First-principles data

PBEsol (partly with r2SCAN force constants) + T-matrix and Boltzmann transport run on zinc telluride ZnTe, fluorine substitutional on tellurium, F relaxes away from the ideal site, net defect charge +1, phonon scattering by carriers not included (remark: the same calculation in r2SCAN missed its lab check on dopants that give free carriers; the defect's scattering is probably a little low) finished: lattice thermal conductivity at 300 K (1e17 defects/cm³) = 21.5 W/(m K), lattice thermal conductivity at 300 K (1e18 defects/cm³) = 20.5 W/(m K), lattice thermal conductivity at 300 K (1e19 defects/cm³) = 15.2 W/(m K), lattice thermal conductivity at 300 K (1e20 defects/cm³) = 6.81 W/(m K), lattice thermal conductivity at 300 K (1e21 defects/cm³) = 2.29 W/(m K)
PBEsol (partly with r2SCAN force constants) + T-matrix and Boltzmann transport run on zinc-blende SiC, tin substitutional on carbon, defect conc. 1E20/cm3, q = +3, 3 unpaired e⁻, excl. free-carrier scattering (remark: the same calculation in r2SCAN missed its lab check on dopants that give free carriers; the defect's scattering is probably a little low; leaves out scattering by the defect's spin or reorientation; may not be converged in the phonon mesh; from a small supercell, whose images affect the defect strongly) finished: lattice thermal conductivity at 300 K (with only the defect's force-constant change) = 226 W/(m K)
PBEsol (partly with r2SCAN force constants) + T-matrix and Boltzmann transport run on corundum-type Ga2O3, boron substitutional on gallium, defect charge +4, B in a relaxed off-site position, scattering by free carriers excluded, 1e20 defects per cm³, mean over crystal directions (remark: the same calculation in r2SCAN missed its lab check on dopants that give free carriers; the defect's scattering is probably a little low; rough, as an atom is too loosely held to be harmonic) finished: lattice thermal conductivity at 300 K (with only the defect's force-constant change) = 8.87 W/(m K)
r2SCAN + T-matrix and Boltzmann transport run on zinc selenide ZnSe, boron substitutional on selenium, defect conc. 1E20/cm3, q = -1, 2 unpaired e⁻, excl. free-carrier scattering (remark: this method missed its lab check on dopants that give free carriers; the defect's scattering is probably a little low; leaves out scattering by the defect's spin or reorientation) finished: lattice thermal conductivity at 300 K (free paths limited by boundaries to 20 nm) = 3.48 W/(m K), lattice thermal conductivity at 300 K (free paths limited by boundaries to 100 nm) = 6.56 W/(m K), lattice thermal conductivity at 300 K (free paths limited by boundaries to 1000 nm) = 10.8 W/(m K)
PBEsol (partly with r2SCAN force constants) + T-matrix and Boltzmann transport run on zinc oxide ZnO, sodium at an interstitial site, defects of charge +1 at 1×10²⁰ cm⁻³, no scattering by free electrons or holes, mean over crystal directions (remark: the same calculation in r2SCAN missed its lab check on dopants that give free carriers; the defect's scattering is probably a little low) finished: lattice thermal conductivity at 300 K (with only the defect's force-constant change, as if it had no mass) = 33.0 W/(m K)
r2SCAN + T-matrix and Boltzmann transport run on ZnInGaO4 [R3m], interstitial Al, ordered model, charge +3, no free-carrier scattering, 1e20 defects/cm³ (remark: this method missed its lab check on dopants that give free carriers; the defect's scattering is probably a little low; the real, disordered material conducts heat much less well) finished: lattice thermal conductivity at 300 K (perpendicular to c) = 16.4 W/(m K), lattice thermal conductivity at 300 K (along c) = 11.9 W/(m K)
PBEsol (partly with r2SCAN force constants) + T-matrix and Boltzmann transport run on bixbyite In2O3 [Ia-3], Si on O's site, charge +4, Si relaxed off the site, like an interstitial beside a vacancy, no free-carrier scattering, 1e20 defects/cm³ (remark: the same calculation in r2SCAN missed its lab check on dopants that give free carriers; the defect's scattering is probably a little low) finished: lattice thermal conductivity at 300 K (free paths limited by boundaries to 20 nm) = 2.46 W/(m K), lattice thermal conductivity at 300 K (free paths limited by boundaries to 100 nm) = 3.14 W/(m K), lattice thermal conductivity at 300 K (free paths limited by boundaries to 1000 nm) = 4.34 W/(m K)
r2SCAN + T-matrix and Boltzmann transport run on α-Al2O3, tantalum substitutional on aluminum, charge state 0, 2 unpaired spins, defect concentration 1e20 cm⁻³, isotropic average (remark: this method missed its lab check; leaves out scattering by the defect's spin or reorientation; may not be converged in the phonon mesh) finished: lattice thermal conductivity at 300 K (with only the defect's mass change) = 28.0 W/(m K), lattice thermal conductivity at 300 K (with only the defect's force-constant change) = 29.7 W/(m K)
HSE06 (partly with r2SCAN force constants) + T-matrix and Boltzmann transport run on indium arsenide InAs, molybdenum substitutional on indium, defect charge +1, spin moment 2 μB, phonon-electron scattering not included (remark: the same calculation in r2SCAN missed its lab check on dopants that give free carriers; the defect's scattering is probably a little low; leaves out scattering by the defect's spin or reorientation) finished: lattice thermal conductivity at 300 K (1e17 defects/cm³) = 27.2 W/(m K), lattice thermal conductivity at 300 K (1e18 defects/cm³) = 27.2 W/(m K), lattice thermal conductivity at 300 K (1e19 defects/cm³) = 26.2 W/(m K), lattice thermal conductivity at 300 K (1e20 defects/cm³) = 20.7 W/(m K), lattice thermal conductivity at 300 K (1e21 defects/cm³) = 10.8 W/(m K)
PBEsol (partly with r2SCAN force constants) + T-matrix and Boltzmann transport run on aluminum nitride AlN, tungsten substitutional on aluminum, q = +2, S = 1/2, n_def = 1 × 10²⁰ cm⁻³, no scattering by free electrons or holes (remark: the same calculation in r2SCAN missed its lab check on dopants that give free carriers; the defect's scattering is probably a little low; leaves out scattering by the defect's spin or reorientation; from a small supercell, whose images affect the defect strongly; the force constants are rough; sensitive to a small gap between the defect's levels) finished: lattice thermal conductivity at 300 K (perpendicular to c) = 84.2 W/(m K), lattice thermal conductivity at 300 K (along c) = 88.5 W/(m K)
PBEsol (partly with r2SCAN force constants) + T-matrix and Boltzmann transport run on diamond (C), copper at an interstitial site, neutral charge state, 1 unpaired electron, defect concentration 1 × 10²⁰ cm⁻³ (remark: the same calculation in r2SCAN missed its lab check; leaves out scattering by the defect's spin or reorientation; rough, as its electronic state depends on the k-points; the force constants are rough) finished: lattice thermal conductivity at 300 K (free paths limited by boundaries to 20 nm) = 57.6 W/(m K), lattice thermal conductivity at 300 K (free paths limited by boundaries to 100 nm) = 131 W/(m K), lattice thermal conductivity at 300 K (free paths limited by boundaries to 1000 nm) = 206 W/(m K)
r2SCAN + T-matrix and Boltzmann transport run on gallium nitride GaN, cerium substitutional on gallium, defects of charge +1 at 1×10²⁰ cm⁻³, no scattering by free electrons or holes, mean over crystal directions (remark: this method missed its lab check on dopants that give free carriers; the defect's scattering is probably a little low) finished: lattice thermal conductivity at 300 K (free paths limited by boundaries to 20 nm) = 16.3 W/(m K), lattice thermal conductivity at 300 K (free paths limited by boundaries to 100 nm) = 34.7 W/(m K), lattice thermal conductivity at 300 K (free paths limited by boundaries to 1000 nm) = 57.1 W/(m K)
PBEsol (partly with r2SCAN force constants) + T-matrix and Boltzmann transport run on wurtzite BeO [P63mc, No. 186], boron substitutional on oxygen, defects of charge -3 at 1×10²⁰ cm⁻³, no scattering by free electrons or holes, mean over crystal directions (remark: the same calculation in r2SCAN missed its lab check on dopants that give free carriers) finished: lattice thermal conductivity at 300 K (with only the defect's mass change) = 347 W/(m K)
r2SCAN + T-matrix and Boltzmann transport run on diamond-cubic Ge [Fd-3m], interstitial B, charge -1, no free-carrier scattering (remark: this method missed its lab check on dopants that give free carriers; rough, as its electronic state depends on the k-points) finished: lattice thermal conductivity at 300 K (1e17 defects/cm³) = 60.2 W/(m K), lattice thermal conductivity at 300 K (1e18 defects/cm³) = 59.0 W/(m K), lattice thermal conductivity at 300 K (1e19 defects/cm³) = 50.5 W/(m K), lattice thermal conductivity at 300 K (1e20 defects/cm³) = 28.3 W/(m K), lattice thermal conductivity at 300 K (1e21 defects/cm³) = 9.73 W/(m K)
r2SCAN + T-matrix and Boltzmann transport run on zinc-blende GeSi [F-43m], Ir on Si's site, ordered model, charge +1, no free-carrier scattering, 1e20 defects/cm³ (remark: this method missed its lab check on dopants that give free carriers; the real, disordered material conducts heat much less well) finished: lattice thermal conductivity at 300 K (with only the defect's mass change) = 41.6 W/(m K), lattice thermal conductivity at 300 K (with only the defect's force-constant change) = 93.2 W/(m K)
r2SCAN + T-matrix and Boltzmann transport run on beta-Si3N4 [P63/m], K on Si's site, charge -3, K relaxed off the site, like an interstitial beside a vacancy, no free-carrier scattering, 1e20 defects/cm³, averaged over directions (remark: this method missed its lab check on dopants that give free carriers; the defect's scattering is probably a little low; this method makes the pure crystal's conductivity far too high; rough, as a distortion around the defect is nearly unstable) finished: lattice thermal conductivity at 300 K (with only the defect's force-constant change) = 79.7 W/(m K)